Calculated properties

PtCu2Zn (space group I-4m2) was studied in DFT (r2SCAN), where its absorption of a small sphere in water (400 to 700 nm) equals 20 μm²/μm³ and its absorption of a small sphere in water (700 to 1350 nm) equals 4.2 μm²/μm³.

monoclinic Ba3Mg2Bi4 (space group C2/m) was studied in r²SCAN+rVV10, where its absorption of a small sphere in water (400 to 700 nm) equals 7.9 μm²/μm³ and its absorption of a small sphere in water (700 to 1350 nm) equals 1.3 μm²/μm³.

Within DFT (r2SCAN), La2In5Sn (space group Pbam) is found to have an absorption of a small sphere in water (400 to 700 nm) of 16 μm²/μm³ and an absorption of a small sphere in water (700 to 1350 nm) of 3.6 μm²/μm³.

Within DFT (r2SCAN), orthorhombic YNiZn (space group Pmma) is found to have an absorption of a small sphere in water (400 to 700 nm) of 18 μm²/μm³ and an absorption of a small sphere in water (700 to 1350 nm) of 5.3 μm²/μm³.